GeSb2SeTe3 in #44 was studied in DFT (PBE), where its unit cell dimension a equals 5.961 angstrom, its b-axis length equals 6.094 angstrom, its c-axis length equals 12.41 angstrom, its ρ_calc equals 5.731 g/cc and its mean NN distance equals 2.793 angstrom.

HfTa4C5 (tetratantalum hafnium pentacarbide) in #166 was studied in DFT (PBEsol), where its unit cell dimension a equals 3.162 angstrom, its c-axis length equals 38.69 angstrom, its ρ_calc equals 14.31 g/cc, its mean NN distance equals 2.227 angstrom, its minimum first-shell distance around C equals 2.216 angstrom and its longest C bond length in the first coordination shell equals 2.277 angstrom.

Within rev-vdW-DF2, BP in P63/mmc (+0.5% uniaxial strain along [1-100]) is found to have a unit cell dimension a of 3.221 angstrom, a c-axis length of 7.102 angstrom, a ρ_calc of 2.182 g/cc, a mean NN distance of 1.855 angstrom, a minimum first-shell distance around P of 1.855 angstrom and a longest P bond length in the first coordination shell of 1.860 angstrom. As measured, unstrained BP (cubic, F-43m) has a density of 2.97 g/cm³ (theoretical density).

Within DFT (PBE), Mg3Hg3Se5S in #8 (under biaxial strain of +1% in the (001) plane) is found to have a unit cell dimension a of 7.554 angstrom, a b-axis length of 13.09 angstrom, a c-axis length of 7.350 angstrom, a ρ_calc of 5.358 g/cc, a mean NN distance of 2.586 angstrom and a minimum first-shell distance around Mg of 2.479 angstrom.

ordered NiSi0.25Ge0.75 in #6 (at 6 GPa) was studied in DFT (PBEsol), where its unit cell dimension a equals 5.193 angstrom, its b-axis length equals 3.409 angstrom, its c-axis length equals 5.582 angstrom, its ρ_calc equals 8.077 g/cc and its mean NN distance equals 2.290 angstrom.

ordered Hf0.25Zr0.5Ti0.25Si in #25 (at 4 GPa) was studied in DFT-LDA, where its unit cell dimension a equals 3.725 angstrom, its b-axis length equals 7.473 angstrom, its c-axis length equals 4.593 angstrom, its ρ_calc equals 6.769 g/cc, its mean NN distance equals 2.633 angstrom and its minimum first-shell distance around Ti equals 2.582 angstrom.

Within DFT (PBE), ordered Sc0.75In0.25N in #12 (-0.75% [001] uniaxial strain) is found to have a unit cell dimension a of 14.04 angstrom, a b-axis length of 3.238 angstrom, a c-axis length of 10.57 angstrom, a ρ_calc of 5.371 g/cc, a mean NN distance of 2.240 angstrom and a minimum first-shell distance around N of 2.202 angstrom.

GaAlCO in #156 (at 20 GPa) was studied in DFT (PBEsol), where its unit cell dimension a equals 3.193 angstrom, its c-axis length equals 4.846 angstrom, its ρ_calc equals 4.839 g/cc, its mean NN distance equals 1.860 angstrom, its minimum first-shell distance around Al equals 1.865 angstrom and its longest Al bond length in the first coordination shell equals 1.888 angstrom.

A nanosheet of ordered W0.5Mo0.5SSe was studied in DFT (PBEsol), where its unit cell dimension a equals 3.210 angstrom, its b-axis length equals 5.547 angstrom, its mean NN distance equals 2.433 angstrom and its z_max − z_min of the atomic positions equals 3.373 angstrom.

Within DFT (r2SCAN), Nb5WC3B3 in #156 (at 7.5 GPa) is found to have a unit cell dimension a of 3.231 angstrom, a c-axis length of 14.96 angstrom, a ρ_calc of 8.801 g/cc, a mean NN distance of 2.209 angstrom and a mean distance d_avg of the 6 nearest atoms from the W site of 2.151 angstrom.

Within DFT (PBEsol), GaAlO3 in #155 (under biaxial strain of +1% in the (0001) plane) is found to have a unit cell dimension a of 4.945 angstrom, a c-axis length of 13.15 angstrom, a ρ_calc of 5.177 g/cc, a mean NN distance of 1.909 angstrom, a minimum first-shell distance around Al of 1.885 angstrom and a longest Al bond length in the first coordination shell of 1.991 angstrom.

Hf2ZrTiO8 in C2/m (-0.75% biaxial strain in the (001) plane) was studied in DFT (PBE), where its unit cell dimension a equals 9.528 angstrom, its b-axis length equals 6.308 angstrom, its c-axis length equals 4.869 angstrom, its ρ_calc equals 7.082 g/cc, its mean NN distance equals 2.024 angstrom and its minimum first-shell distance around Hf equals 2.060 angstrom.

Within DFT (PBE), ordered Cd0.5Hg0.5O in #123 is found to have a unit cell dimension a of 3.443 angstrom, a c-axis length of 4.850 angstrom, a ρ_calc of 9.964 g/cc, a mean NN distance of 2.425 angstrom, a minimum first-shell distance around Cd of 2.425 angstrom and a longest Cd bond length in the first coordination shell of 2.435 angstrom.

NbMoSe4 in #187 (under biaxial strain of -0.75% in the (0001) plane) was studied in rev-vdW-DF2, where its unit cell dimension a equals 3.351 angstrom, its c-axis length equals 12.97 angstrom, its ρ_calc equals 6.645 g/cc, its mean NN distance equals 2.567 angstrom, its minimum first-shell distance around Nb equals 2.587 angstrom and its longest Nb bond length in the first coordination shell equals 2.587 angstrom.

Within DFT (PBE), a nanosheet of ordered W0.5Mo0.5VO5 is found to have a unit cell dimension a of 6.635 angstrom, a mean NN distance of 1.719 angstrom, a z_max − z_min of the atomic positions of 6.377 angstrom, a minimum first-shell distance around W of 1.783 angstrom and a longest W bond length in the first coordination shell of 1.783 angstrom.

Within DFT (r2SCAN), AgPt3Au2 in #5 (under biaxial strain of -0.8% in the (001) plane) is found to have a unit cell dimension a of 4.883 angstrom, a b-axis length of 8.497 angstrom, a c-axis length of 4.883 angstrom, a ρ_calc of 18.62 g/cc, a mean NN distance of 2.779 angstrom and a minimum first-shell distance around Ag of 2.801 angstrom.